Computed values

Within r²SCAN, LaRh6Ge3Si (P-6m2) is found to have an electrons per atom (filled shells, La 5d) of 2.2, a band centre from the Fermi level (filled shells, La 5d) of -3.05 eV, an electrons per atom (filled shells, La 4f) of 0.2, a band centre from the Fermi level (filled shells, La 4f) of -1.95 eV, an electrons per atom (filled shells, Rh 4d) of 8.4 and a band centre from the Fermi level (filled shells, Rh 4d) of -2.74 eV.